Measurements on bulk GaP (sphalerite, F-43m) find a band gap of 2.24 eV (298 K). We ran HSE06@PBE on a (110)-oriented zinc-blende GaP surface (3.9 Å film) and found that its theoretical E_gap is 2.64 eV.
We ran optB86b-vdW on the (100) surface of tetragonal CsO2 (space group I4/mmm) (4.5 Å film) and found that its electron work function is 3.68 eV.
When ordered Sn0.25Ge0.75S0.375Se0.625 (space group #6) is calculated with rev-vdW-DF2, the theoretical minimum direct band gap is 0.822 eV.
When the (110) surface of TiGeSi (space group F222) (4.3 Å film) is calculated with PBE, the ⟨dNN⟩ is 2.517 Å, the distance between the top and bottom atomic planes of the slab is 3.292 Å and the minimum interatomic distance is 2.503 Å.